First-principles data

* Ga₃RuSc (space group Pm3̄m), zinc incorporated on the gallium sublattice (14-fold site), 1/18 substitution: r²SCAN+D3(BJ)-ATM density of states within about 0.4 eV of the Fermi energy 0.341 states/eV per atom
* Y4AlSiNO8 (space group P21/c), S substituting for N, 1 in 4: DFT-PBEsol net spin magnetisation per cell 1 μ_B, maximum site-projected spin moment 0.053 μ_B